Simulation summary

| Formula | Case | Method | Remark | Result |
|---|---|---|---|---|
| α-cristobalite SiO2(101) at a surface fluorine density of 4.9 nm⁻² | ligand transfer F* + BF2Cl → Cl* + BF3, which hands Cl to a top Si atom (originally bonded to 3 O and 1 F), simulation cell with a 1.63 nm² cross-section parallel to the surface | ωB97M-V//r2SCAN+rVV10 | not checked against measurements | adsorption energy before reaction (negative if bound) -0.30 eV; reaction energy (from the separated reactants to the separated products) -0.14 eV; reaction energy (from the separated reactants to the adsorbed products, before desorption) -0.41 eV; desorption energy of the gaseous product 0.27 eV |
| adsorbate-free GaN(10-10) | reaction AsH3(g) → AsH2* + H* (dissociative adsorption; AsH2 goes to the Ga atom and H to the N atom) at two top atoms that face each other across a trough (bare Ga and bare N), cell cross-section 1.32 nm² parallel to the surface | ωB97M-V//r2SCAN+rVV10 | not checked against measurements | adsorption energy before reaction (negative if bound) -0.86 eV; reaction energy (from the separated reactants to the product) -2.04 eV |
| AlN(0001) otherwise covered with H | reaction B(C2H5)3(g) + NH2* → NH(B(C2H5)2)* + C2H6(g) (exchange with a surface group; the two bonds swap partners) at a surface Al atom, H on three top atoms in four, a neighbouring Al bears H, 1.00 nm² cell | RPBE//r2SCAN+rVV10 | not checked against measurements; includes a rearrangement of the surface; the surface rearranged as it relaxed | adsorption energy before reaction (negative if bound) 0.59 eV |
| Si(111), with one F on each top Si atom | etch step (*Si)2SiF2 + Br2(g) → (*Si)SiBrF2 + *SiBr (Br2 breaking the Si-Si back bond; once the site has reacted with 1 F2), 1.15 nm² cell | rev-vdW-DF2//r2SCAN+rVV10 | not checked against measurements; an adsorbed atom starts beneath the surface | adsorption energy before reaction (negative if bound) -0.21 eV |
| hydroxylated wurtzite ZnO(0001) with 5.6×10¹⁴ cm⁻² bridging OH groups | reaction O-In(NMe2)2* + H2O → O-In(NMe2)(OH)* + HNMe2 (co-reactant's ligand exchange; following O-H* + In(NMe2)3 → O-In(NMe2)2* + HNMe2; the grafted In is bonded to one O and one OH of the surface), cell cross-section 1.08 nm² parallel to the surface | HSE06-D3(BJ)//r2SCAN+rVV10 | not checked against measurements; the polar slab has an unscreened field; the reference surface relaxed to a lower form | adsorption energy before reaction (negative if bound) -1.17 eV; reaction energy (from the separated reactants to the separated products) 0.28 eV; reaction energy (from the separated reactants to the separated products, at the best site found) -0.34 eV; reaction energy (from the separated reactants to the adsorbed products, before desorption) -1.07 eV; desorption energy of the gaseous product 1.35 eV |
| (0001) face of beta-Si3N4 carrying 6.0 NH2 and 6.0 NH groups per square nanometer | etch step (*N)2SiF2 + CHF3(g) → (*N)SiF3 + *N(CHF2) (CHF3 breaking the Si-N back bond; once the site has reacted with 1 HF; the site also has a dative bond to *NH2), computational cell spanning 1.50 nm² in the surface plane | rev-vdW-DF2//r2SCAN+rVV10 | not checked against measurements | adsorption energy before reaction (negative if bound) -0.44 eV; reaction energy (from the separated reactants to the product) 0.21 eV |
| bare (11-20) face of 4H-SiC | etch step Br2(g) → Br (on 1 C and 1 Si) + Br (on 1 Si) (Br2 breaking its Br-Br bond), simulation cell with a 1.07 nm² cross-section parallel to the surface | HSE06-D3(BJ)//r2SCAN+rVV10 | not checked against measurements | adsorption energy before reaction (negative if bound) -1.40 eV; reaction energy (from the separated reactants to the product) -2.35 eV; energy of the same dissociation (from the separated reactants to its lowest product found, which may be bonded otherwise than in the equation) -3.40 eV |
| clean Ge(001)-(2×1) surface | reaction PH2C(CH3)3(g) → PHC(CH3)3* + H* (dissociative adsorption) at neighbouring atoms of two dimers in one row (bare Ge and bare Ge), cell cross-section 2.56 nm² parallel to the surface | rev-vdW-DF2//r2SCAN+rVV10 | not checked against measurements | adsorption energy before reaction (negative if bound) -1.24 eV; reaction energy (from the separated reactants to the product) -1.09 eV |